Calculated properties

When the (211) surface of cubic Laves phase LaAl2 in Fd-3m is calculated with DFT-r2SCAN, the E_surf is 1.17 J/m^2.

We ran r2SCAN+rVV10 on a (001)-oriented surface of La2Sn in I4/mmm and found that its E_surf is 1.08 J/m^2.

When a (22-1)-oriented surface of TiGe23N32 in C2/m is calculated with DFT-r2SCAN, the E_surf is 1.88 J/m^2.

When a (010)-oriented surface of SrCu6In6 in Immm is calculated with DFT-r2SCAN, the E_surf is 0.85 J/m^2.

We ran r2SCAN+rVV10 on the (011) surface of CsLaZnTe3 in Cmcm and found that its E_surf is 0.39 J/m^2.

When a (110)-oriented surface of WMnFeAl in F-43m (spin-restricted) is calculated with DFT-r2SCAN, the E_surf is 3.29 J/m^2.

When a (113)-oriented surface of Sm2WC2 in P42/mnm is calculated with DFT-r2SCAN, the E_surf is 1.54 J/m^2.

We ran r2SCAN+U on a (0001)-oriented surface of hematite (diiron trioxide) and found that its E_surf is 1.40 J/m^2. In the lab, Fe2O3 (R-3c) shows a mean surface energy of 1.357 J/m².

We ran DFT-r2SCAN on a (001)-oriented surface of AcNi2As2 in Pnma (spin-restricted) and found that its E_surf is 1.14 J/m^2.

We ran r2SCAN+rVV10 on the (001) surface of Ba2CuScO3Te in P4/nmm and found that its E_surf is 0.74 J/m^2.

When a (210)-oriented surface of Sr8Al12AsO24I in P-43m is calculated with DFT-r2SCAN (remark: may be polar), the E_surf is 1.32 J/m^2.

We ran DFT-r2SCAN on the (210) surface of SC16 GaAs in Pa-3 and found that its E_surf is 0.66 J/m^2. In the lab, GaAs (zinc-blende, F-43m) shows a surface energy of 0.86 J/m² ((110) face).